DFT results

Task: estimate the DFT-r2SCAN result for Ca$_2$LaGa$_6$ (P6/mmm).
Answer: product of resistivity and electron mean free path along the least favourable axis 32.6 ×10⁻¹⁶ Ω m²

Q: What does DFT-r2SCAN give for Co$_2$Ni$_5$Cu (Immm)?
A: The product of resistivity and electron mean free path along the least favourable axis is 13.7 ×10⁻¹⁶ Ω m² and the current spin polarisation P is 71 %.

Q: What does DFT-r2SCAN give for Co$_{12}$Zn$_2$P$_7$ (P-6)?
A: The product of resistivity and electron mean free path along the least favourable axis is 52.3 ×10⁻¹⁶ Ω m² and the current spin polarisation P is 51 %.

Task: estimate the DFT-r2SCAN result for V$_3$Rh$_2$Pt (Imma).
Answer: product of resistivity and electron mean free path along the least favourable axis 14.4 ×10⁻¹⁶ Ω m² and current spin polarisation P -2 %

Q: What does DFT-r2SCAN give for YAu$_2$Ga$_3$ (C2/m)?
A: The product of resistivity and electron mean free path along the least favourable axis is 29.4 ×10⁻¹⁶ Ω m².

Task: estimate the DFT-r2SCAN result for DySnGe (Cmcm).
Answer: product of resistivity and electron mean free path along the least favourable axis 29.2 ×10⁻¹⁶ Ω m²

Q: What does DFT-r2SCAN give for SrRhAs$_2$ (Imm2)?
A: The product of resistivity and electron mean free path along the least favourable axis is 114 ×10⁻¹⁶ Ω m².

Task: estimate the DFT-r2SCAN result for VW$_3$Mo$_8$ (Immm).
Answer: product of resistivity and electron mean free path along the least favourable axis 8.15 ×10⁻¹⁶ Ω m²

Q: What does DFT-r2SCAN give for Mg$_6$ZnIn (P-6m2)?
A: The product of resistivity and electron mean free path along the least favourable axis is 14.1 ×10⁻¹⁶ Ω m².

Task: estimate the DFT-r2SCAN result for Hf$_3$VC$_2$As$_2$ (P3m1).
Answer: product of resistivity and electron mean free path along the least favourable axis 53.0 ×10⁻¹⁶ Ω m²

Task: estimate the DFT-r2SCAN result for Zr$_4$RuRh$_3$ (P4/mmm).
Answer: product of resistivity and electron mean free path along the least favourable axis 8.34 ×10⁻¹⁶ Ω m²

Task: estimate the DFT-r2SCAN result for Li$_3$Mn$_2$NpSe$_6$ (C2/m).
Answer: product of resistivity and electron mean free path along the least favourable axis 85.0 ×10⁻¹⁶ Ω m² and current spin polarisation P 100 %